Computed values

[rev-vdW-DF2] CCHCHCHC adsorbed on the Ru/Si-terminated (110) facet of RuSi with CsCl-type structure at an Si precoverage of 14.4 per nm², 0.97 nm² surface supercell (remark: the surface itself rearranges): shortest C–Si bond length between adsorbate and surface = 1.84 Å, d_max(C-C) within the adsorbate = 1.47 Å, longest C-H bond length in the adsorbate = 1.10 Å